dried amorphous SiO2, with strained, exposed Si and 1.4 free OH per nm², O atom (in OH; bonded to H, and to Si of the surface; accepting an H bond from O, donating an H bond to O) of reacted H2O (split into OH (on Si) and H (on O)), coverage 0.69 per nm² | r2SCAN ΔSCF on r2SCAN+rVV10 geometries (remark: its lab check passed, but had no case like this; one small patch, and a learned potential made the glass; the surface is metastable, as it has a lower form; other products may be lower) | O 1s BE (vs. E_vac of the adsorbate-free surface, one-point calibration to experiment) 538.86 eV | ΔEB(O 1s) relative to the substrate line 0.70 eV | O 1s BE shift from the substrate line (initial-state part only) 0.10 eV | final-state (screening) contribution to the O 1s binding energy shift from the substrate line 0.60 eV